Calculated properties

compound	case	functional	remark	bulk-to-segregation-site energy difference for the solute, substitutional in bulk NiSi2 as reference (negative = exothermic segregation) [eV]
S replacing Si at the Σ5 (210) symmetric tilt boundary about [001] in fluorite-structured NiSi2	substituting for Si 0.3 Å from the boundary plane, one solute atom per 1.30 nm²	DFT-r2SCAN	not checked against measurements	-0.95
Sb substituting for Si at the metastable form of the coincidence interface of Si-terminated NiSi2(111) with O-terminated α-quartz SiO2(0001)	substituting for Si 2.2 Å from the interface plane, one solute atom per 0.88 nm², matched at 7:4 surface cells, rotated by 19.1°, SiO2 strained by 2.4% and 2.4%	DFT-r2SCAN	not checked against measurements; an idealized interface, with no sites tried inside the SiO2; the partner has distorted; the clean interface may be only metastable	-1.57